First-principles data

Ga3AlAs4 (P3m1), -0.75% uniaxial strain along [0001] by PBEsol -> mean transverse strain 0.142 %
hexagonal NaPbSi (P6_3/mmc, hexagonal), at the lattice parameters of InPbSi by LDA (remark: doubtful) -> density of states within about 0.2 eV of the Fermi level 0.488 states/eV per atom
TaSe2, atomically thin sheet by PBEsol -> work function 5.4 eV
AgAlTe2 (R-3m) by PET-OMAD-S (machine-learned potential) -> formation energy -0.2 eV/atom